monoclinic InSbSe (Pm); MPB, on r²SCAN+rVV10 with the gap of HSE06; least pitch of two waveguides at 1550 nm: 1198 nm
(301) Th2S3-type Ti2O3 surface; r²SCAN (remark: perhaps lowered by a distortion); surface energy: 1.63 J/m²
rhombohedral CdAlSbSe (R3m); perturbation theory (r²SCAN); electronic permittivity, as AMSET was given it: 8.2
rhombohedral CaGeTe2 (R-3m), temperature: 300, bands: hse06, carriers: electrons, doping: 19; strained cells' stresses (r²SCAN); longitudinal modulus, as AMSET was given it: 85 GPa